DFT results

At the optB86b-vdW level, Al substituting for Si (next to 3 Co, 1 Ni and 1 Si) in HfCoNiSi2 (C2/m) (1 in 12) (remark: doubtful: it includes the strain energy of another functional's geometry) shows a substitution energy of 1.02 eV. At the LDA level, Pb substituting for Ti (site 2 of 2) in ZrTi4N5 (C2/m) (1 in 12) (remark: doubtful: it includes the strain energy of another functional's geometry) shows a substitution energy of 8.99 eV. According to PET-OMat-S (machine-learned potential), a substitutional Ba impurity at the Th site in B4 Th1 W1 (Cmmm) (1 out of 4) has a substitution energy of 3.79 eV. According to LDA, a substitutional Sb impurity at the Te site (next to 3 Mo) in Mo1 S2 Te2 W1 (P3m1) (1 out of 8) (remark: doubtful: it includes the strain energy of another functional's geometry) has a substitution energy of 0.91 eV. At the LDA level, Ta substituting for Hf in HfTiO4 (P21212) (1 in 4) (remark: doubtful: it includes the strain energy of another functional's geometry) shows a substitution energy of 2.26 eV. At the PBEsol level, Fe substituting for Nb in NbNiSi (F-43m) (1 in 8) shows a substitution energy of 0.55 eV. At the PBEsol level, a substitutional Si impurity at the Al site in Al12 Mn1 (Im-3) (1 out of 24) shows a substitution energy of 0.15 eV. According to LDA, a substitutional Cl impurity at the Se site in Mo1 S1 Se1 Te2 W1 (P3m1) (1 out of 4) (remark: doubtful: it includes the strain energy of another functional's geometry) has a substitution energy of 0.18 eV. According to LDA, Se substituting for P in NbP (I41md) (under -2% of biaxial strain in the (001) plane, 1 in 18) (remark: doubtful: it includes the strain energy of another functional's geometry) has a substitution energy of 0.42 eV. According to LDA, a substitutional Ta impurity at the W site in Mo1 Si6 W2 (C222) (1 out of 8) (remark: doubtful: it includes the strain energy of another functional's geometry) has a substitution energy of -0.58 eV. At the PBE level, a substitutional Te impurity at the As site (next to 2 Ga and 2 In) in As3 Ga3 In1 P1 (Pm) (1 out of 12) (remark: doubtful: it includes the strain energy of another functional's geometry) shows a substitution energy of 0.72 eV. At the PBEsol level, a substitutional S impurity at the As site in As1 Ga3 N1 P1 (P3m1) (1 out of 4) shows a substitution energy of -0.84 eV. At the SevenNet-l3i5 (machine-learned potential) level, a substitutional Sb impurity at the Sn site (site 3 of 4) in Si2 Sn1 (Cm) (1 out of 12) shows a substitution energy of 0.24 eV. At the LDA level, Fe substituting for Nb in NbWS2Se2 (P3m1) (1 in 4) (remark: doubtful: it includes the strain energy of another functional's geometry) shows a substitution energy of 1.39 eV. According to PBEsol, a substitutional F impurity at the O site (next to 3 Cd and 3 Zn) in Cd1 Mg1 O3 Zn1 (P3m1) (1 out of 12) has a substitution energy of -0.03 eV. According to PBEsol, a substitutional Mn impurity at the vanadium site (6-fold site) in Al1 O4 V2 (Imma) (1 out of 8) has a substitution energy of 1.31 eV. At the PBE level, a substitutional Si impurity at the Al site (site 2 of 3) in Al2 O3 (R-3) (1 out of 16) shows a substitution energy of 5.13 eV. At the PET-OMat-S (machine-learned potential) level, a substitutional Se impurity at the S site in S4 V5 (I4/m) (1 out of 12) shows a substitution energy of 0.74 eV. At the PBE level, a substitutional Hf impurity at the In site in B1 InN (1 out of 16) (remark: doubtful: it includes the strain energy of another functional's geometry) shows a substitution energy of -4.00 eV. According to PBEsol, a substitutional Ru impurity at the Ir site in gamma-brass Ir₂Zn₁₁ (1 out of 4) has a substitution energy of 0.72 eV. According to optB88-vdW, a substitutional As impurity at the Te site (site 3 of 4) in Mo1 Se4 Te4 W3 (Pm) (1 out of 8) has a substitution energy of 0.50 eV. At the PBE level, Hf substituting for La in rhombohedral LaAlO3 (R-3c) (1 in 8) (remark: doubtful: it includes the strain energy of another functional's geometry) shows a substitution energy of 4.24 eV. According to PET-OMat-S (machine-learned potential), a substitutional Co impurity at the Pd site (9-fold site) in Al1 Pd1 Y1 (P31m) (1 out of 9) has a substitution energy of 1.45 eV. According to r²SCAN+rVV10, Al substituting for Sn in SnSi9 (R3m) (1 in 4) has a substitution energy of -0.25 eV.